Task: estimate the optB88-vdW//r2SCAN+rVV10 result for the reaction [C6H6N]* + Zr(NMe2)4 → NMe2* + [C6H6N]Zr(NMe2)3* (Zr(NMe2)4 = tetrakis(dimethylamido)zirconium) at a full inhibitor layer of aniline (bound by aniline → C6H6N* + ½ H2; 4.5 per nm²), less one molecule per cell, on bare TiN(100) (1.78 nm² cell) (remark: not checked against measurements; a product has no bond to the surface, and might desorb; other bonds change too).
Answer: reaction energy (from the separated reactants to the adsorbed products) -0.22 eV

Q: What does optB88-vdW//rev-vdW-DF2 give for the reaction Mo((CH3)3CN)* → Mo(CH3C(CH2)(CH3)N)* + H* on Mo(111) (remark: this method puts whole depositions too far uphill)?
A: The reaction energy (each species adsorbed separately) is -0.02 eV.

Task: estimate the optB88-vdW//r2SCAN+rVV10 result for the reaction O-H* + Hf(MeCp)2Me(OMe) → O-Hf(MeCp)2Me* + MeOH (Hf(MeCp)2Me(OMe) = methoxo(methyl)bis(methylcyclopentadienyl)hafnium) at a full inhibitor layer of butylphosphonic acid (bound by BuPO3H2 + OH* → PC4H10O3* + H2O; 3.3 per nm²) on OH-terminated amorphous HfO₂ (6.7 OH nm⁻²) (1.19 nm² of surface per supercell) (remark: not checked against measurements; a spectator ligand has slipped on or left its metal; one patch of a glass that a learned potential made).
Answer: reaction energy (from the separated reactants to the adsorbed products) 1.93 eV and reaction energy (from the separated reactants to the separated products) 1.68 eV

Q: What does r2SCAN+rVV10//rev-vdW-DF2 give for the loss of one H atom from adsorbed CH₃CHCH₂ to the Rh(111) surface, leaving CH₂CHCH₂* and H*, at a CH₃C precoverage of 4.0 per nm² (slab area 1.01 × 10⁻¹⁴ cm² per cell) (remark: not checked against measurements; the slab's lower magnetic state isn't used)?
A: The reaction energy (each species adsorbed separately) is -0.54 eV.

Q: What does rev-vdW-DF2 give for SiI₂(a) → SiI(a) + I(a) on CoSi(100)-Co/Si (remark: not checked against measurements)?
A: The reaction energy (each species adsorbed separately) is 0.05 eV.

Task: estimate the optB88-vdW//rev-vdW-DF2 result for Al(C₂H₅)Cl(ads) → Al(C₂H₅)(ads) + Cl(ads) on Al-terminated θ-phase CuAl₂(001) (remark: this method puts whole depositions too far uphill).
Answer: reaction energy (each species adsorbed separately) 0.32 eV

Task: estimate the rev-vdW-DF2//r2SCAN+rVV10 result for the reaction [C2H3O2]* + WF6 → F* + [C2H3O2]WF5 at a full inhibitor layer of acetic acid (bound by AcOH + OH* → C2H3O2* + H2O; 3.4 per nm²) on amorphous SiO2 with 4.1 OH per nm² (1.45 nm² cell) (remark: not checked against measurements; one patch of a glass that a learned potential made; the slab has a lower form).
Answer: reaction energy (from the separated reactants to the adsorbed products) -0.83 eV and reaction energy (from the separated reactants to the separated products) 0.05 eV

Task: estimate the optB88-vdW//rev-vdW-DF2 result for side-chain bond scission in cyclo[C(C(CH₂)(CH₃))CHCHC(CH₂)CHCH]* to form cyclo[C(C(CH)(CH₃))CHCHC(CH₂)CHCH]* and H* on Ru(0001) (remark: not checked against measurements).
Answer: reaction energy (each species adsorbed separately) -0.17 eV

Task: estimate the optB88-vdW//rev-vdW-DF2 result for the loss of one O atom from adsorbed CH₃CO to the Pt(111) surface, leaving CH₃C* and O* (remark: not checked against measurements).
Answer: reaction energy (each species adsorbed separately) 0.39 eV

Q: What does optB88-vdW//rev-vdW-DF2 give for the reaction cyclo[CCCHCHCH]* → CHCHCHCC* on Ni/Si-terminated NiSi(111) (remark: not checked against measurements)?
A: The reaction energy (each species adsorbed separately) is 0.69 eV.

Task: estimate the RPBE//rev-vdW-DF2 result for CH₃CH₂CH₂CH₂* → CH₃CH₂CH₂CH* + H* on the Si-terminated tetragonal WSi₂(112) surface (remark: not checked against measurements).
Answer: reaction energy (each species adsorbed separately) 0.45 eV

Task: estimate the r2SCAN+rVV10 result for the reaction [C3H7Cl2Si]* + HfCp(NMe2)3 → NMe2* + [C3H7Cl2Si]Hf(C5H5)(NMe2)2* (HfCp(NMe2)3 = (cyclopentadienyl)tris(dimethylamido)hafnium) at a full inhibitor layer of trichloro(propyl)silane (bound by Si(nPr)Cl3 → SiC3H7Cl2* + Cl*; 2.0 per nm²) on bare Cu(111) (1.48 nm² cell) (remark: not checked against measurements; a product has no bond to the surface, and might desorb; other bonds change too).
Answer: reaction energy (from the separated reactants to the adsorbed products) -0.64 eV